monoclinic O₂Zr in #14, sulfur on the oxygen site (S_O), charge -1, spin 1/2, on the O site with 3 Zr at a mean 2.09 Å, about C1 symmetry, nucleus: Zr with 6 O at 2.15 to 2.29 Å and 1 S at 2.42 Å, with the most spin by HSE06 (remark: hardly checked against measurements for such a metal; the orbital term is left out, and may be large; the isotropic part lacks core polarization) => b(⁹¹Zr) (axial hf coupling, A∥ = a + 2b) 9.69 MHz